Simulation summary

[rev-vdW-DF2] N2H4 adsorbed on Mo(321) precovered with 3.0 (CH3)3CN per nm², 1.67 nm² cell (remark: this method missed its lab check on clean surfaces; the layer has a lower arrangement that the search missed; the search may have missed a lower arrangement of the layer): adsorption energy E_ads (negative = bound) = -1.61 eV
[rev-vdW-DF2] Si2H6 adsorbed on Rh(211) precovered with 1.7 acac per nm², 1.78 nm² cell, acac: acetylacetonate (remark: this method missed its lab check on clean surfaces; it may split as it lands): adsorption energy E_ads (negative = bound) = -0.35 eV
[RPBE//rev-vdW-DF2] Ta(CH3)3Cl2 adsorbed on the N(CH3)2-precovered Si-terminated TaSi2(10-12) surface (3.9 N(CH3)2/nm²), 1.53 nm² cell (remark: the same calculation in rev-vdW-DF2 missed its lab check on clean surfaces): adsorption energy E_ads (negative = bound) = 0.42 eV
[rev-vdW-DF2] N2O on Ru(0001) with 5.9 preadsorbed CH3 per nm², 1.02 nm² cell (remark: this method missed its lab check on clean surfaces): adsorption energy E_ads (negative = bound) = -1.13 eV
[ωB97M-V//r2SCAN+rVV10] WCl5 on chlorinated monoclinic HfO2(-111) with 2.3 terminal and 6.9 bridging Cl per nm², coverage 0.76 per nm², intact (remark: not checked against measurements): adsorption energy (negative if bound) = -0.75 eV
[optB88-vdW//rev-vdW-DF2] IrCl(CO)3 adsorbed on Ir(111) precovered with 5.8 CH3 per nm², 1.03 nm² cell (remark: the same calculation in rev-vdW-DF2 missed its lab check on clean surfaces; an adsorbed state may be short-lived): adsorption energy E_ads (negative = bound) = -2.18 eV
[ωB97M-V//r2SCAN+rVV10] HBr on AlN(10-10) with every surface Al bonded to one F and every surface N bonded to one H, coverage 1.08 per nm², intact (remark: not checked against measurements): adsorption energy (negative if bound) = -0.43 eV
[r2SCAN+rVV10//rev-vdW-DF2] Co(acac)2 adsorbed on Si-terminated CoSi2(111) precovered with 8.1 H per nm², 1.49 nm² cell, acac: acetylacetonate (remark: the same calculation in rev-vdW-DF2 missed its lab check on clean surfaces; the layer has a lower arrangement that the search missed; may be bound too weakly, as this method favours another spin): adsorption energy E_ads (negative = bound) = -1.77 eV
[rev-vdW-DF2//r2SCAN+rVV10] Si(OEt)4 adsorbed on bare wurtzite ZnO(10-10), coverage 0.54 per nm², intact (remark: not checked against measurements): adsorption energy (negative if bound) = -2.35 eV
[r2SCAN+rVV10] SiH2Cl2 on Ge(100)-(2×1) where every dimer carries one SH on one atom and one H on the other, the SH always on the same side of the row, coverage 0.78 per nm², intact (remark: not checked against measurements): adsorption energy (negative if bound) = -0.38 eV